Computed values

[transition-state theory on r2SCAN+rVV10] organosilicate glass (SiCOH) with two methyl groups to three Si (modelled as Si27C18O45H54), one Cl2 molecule (remark: not checked against measurements; the glass is a bond-switching model; may hold only below about 10^5 Pa; for the intact gas, which may also react with the glass; uncertain by an order of magnitude or more; a real film may be far more permeable; in some cells a lower path may be missing, or the top is approximate, as no saddle converged, or what the saddle joins is unconfirmed): log10 of the permeability in mol/(m s Pa) (dilute gas, 25 °C, median over 5 cells) = -21.8
[transition-state theory on r2SCAN+rVV10] vitreous Si4O5N2, one NH3 molecule, bottleneck of one cell, ring = 8 Si + 4 N + 4 O, d(bottleneck center–nearest atom) = 1.95 Å in the unperturbed host, guest–host d_min = 2.32 Å for H···O (remark: not checked against measurements; a learned potential made the glass; uncertain by an order of magnitude or more; a real film may be far more permeable): log10 of the permeability in mol/(m s Pa) (that cell's, dilute gas, 200 °C) = -22.3, log10 of the permeability in mol/(m s Pa) (that cell's, dilute gas, 400 °C) = -20.1, log10 of the permeability in mol/(m s Pa) (that cell's, dilute gas, 900 °C) = -17.7
[transition-state theory on r2SCAN on r2SCAN+rVV10 geometries] hydrogenated amorphous silicon, with 10% H (modelled as H12Si108), one CO2 molecule (remark: not checked against measurements; a learned potential made the glass; for the intact gas, which may also react with the glass; may be too low, as a cell with no path isn't counted; uncertain by an order of magnitude or more; a real film may be far more permeable): log10 of the permeability in mol/(m s Pa) (dilute gas, 25 °C, median from one cell) = -46.8, log10 of the permeability in mol/(m s Pa) (dilute gas, 200 °C, median from one cell) = -35.4, log10 of the permeability in mol/(m s Pa) (dilute gas, 400 °C, median from one cell) = -29.5
[transition-state theory on r2SCAN+rVV10] amorphous SiN:H network in which H makes up 20% of the atoms (Si44N62H26 cell), one triplet O2 molecule (remark: not checked against measurements; the glass is a bond-switching model; the search can miss sites where the gas takes an electron or reacts; for the intact gas, which may also react with the glass; may be too low, as a cell with no path isn't counted; uncertain by an order of magnitude or more; a real film may be far more permeable; in some cells the gas is partly an ion, which semilocal DFT favours, or some of the gas's spin passes to the glass): log10 of the permeability in mol/(m s Pa) (dilute gas, 25 °C, median over 4 cells) = -47.8, log10 of the permeability in mol/(m s Pa) (dilute gas, 200 °C, median over 4 cells) = -35.9, log10 of the permeability in mol/(m s Pa) (dilute gas, 400 °C, median over 4 cells) = -29.9